DFT results

Crystal; Space group; Case; Method; Remark; Result; lab value
CGe2Sn2; Cm; -; DFT (PBE); doubtful; DOS near E_F (about ±0.4 eV) 0.170 states/eV per atom; -
Al4Ni3Ag intermetallic; R-3m; -; DFT (PBE); -; ΔH_f -0.27 eV atom⁻¹; -
Hf2TaNbC4; P4/mmm; (110) surface, 9.1 Å film; DFT (PBE); doubtful; DOS near E_F (about ±0.2 eV) 0.183 states/eV per atom; -
HfSiO4 (hafnium silicate); Cmmm; (010)-oriented surface, 9.8 Å film; DFT (PBEsol); -; ionization potential 6.83 eV; -
Cd3S5SeZn3; P3m1; neutral missing Zn atom (v_Zn) (site 3 of 3), 36-atom cell, from the pure elements; MACE-MPA-0 (machine-learned potential); -; formation enthalpy 3.20 eV; -
Sr2Cu6P5; I4/mmm; As substituting for P (site 3 of 3), 20% As; DFT-LDA; -; DOS near E_F (about ±0.4 eV) 0.248 states/eV per atom; -
Pb2SSe; P3m1; (11-20)-oriented surface, 10.1 Å film; HSE06 hybrid DFT; -; ionization potential 4.76 eV; -
FeCo4 intermetallic; C2/m; -; DFT (PBEsol); -; magnetic moment per atom 1.78 μ_B/atom; Fe0.2Co0.8 (alloy): saturation moment per atom = 1.95 μB
epsilon-dititanium nitride; -; (100)-oriented surface, 12.4 Å film; DFT (PBE); -; surface energy 2.79 J m⁻²; -
SeS (selenium monosulfide); C2; neutral Se-on-S antisite (Se_S) (site 2 of 2), 24-atom cell; PBE0@PBE; -; "calculated largest spacing between adjacent energy levels near the Fermi level 2.382 eV; calculated energy gap between occupied and unoccupied states 2.382 eV"; -
barium magnesium antimonide (BaMg2Sb2); P-3m1; (10-11)-oriented surface, 7.4 Å film; DFT-LDA; doubtful: it includes the strain energy of another functional's geometry; surface energy 0.83 J m⁻²; -
ilmenite sodium niobate; -; (10-11)-oriented surface, 4.4 Å film; DFT (PBEsol); -; "average nearest-neighbour interatomic distance 1.928 Å; geometric slab thickness excluding atomic radii 3.863 Å; shortest interatomic distance 1.772 Å"; -